GaAlSb2 (Ima2) | MACE-MPA-0 (machine-learned potential) | atomic volume 29.9 Å³ per atom